Computed values

Within r2SCAN, orthorhombic GdB (#63) is found to have a largest atomic moment of 7.17 μB, a magnetisation of 0.00 T, a size of the spin polarisation at Fermi level of 0.00 % and a lead of parallel spins over the best other order of -29 meV per magnetic atom.

Within r2SCAN+rVV10, tetragonal K$_7$O$_2$Cl$_3$ (#139) is found to have a density of 2.07 g/cm³, an energy above competing phases of 36 meV/atom and a cohesive energy of 3.06 eV/atom.

Within DD-r2SCANH with spin-orbit coupling, orthorhombic Cs$_2$As$_3$ (#69) is found to have a calculated band gap of 1.44 eV.

The (103) surface of Fe4CoAl (P4/mmm) was studied in r2SCAN, where its surface energy equals 2.31 J/m2.